Computed values

## V₂Cr₂SiB₆ (Cmmm)
r²SCAN results
mass density: 5.49 g/cm³
energy relative to competing phases: 17 meV/atom
cohesion energy: 5.83 eV per atom
total DOS at the Fermi energy: 0.38 per eV per atom

## LaTaO₄ (P2/c)
r²SCAN results
mass density: 7.69 g/cm³
energy relative to competing phases: -51 meV/atom
cohesion energy: 7.39 eV per atom

## WAs2Te2 (P3m1)
r2SCAN+rVV10 results
mass density: 7.20 g/cm³
cohesion energy: 3.94 eV per atom

## Hf₂Nb₃Cu₂ (I4/mmm)
r²SCAN results
mass density: 10.47 g/cm³
energy relative to competing phases: 23 meV/atom
cohesion energy: 5.77 eV per atom
total DOS at the Fermi energy: 0.81 per eV per atom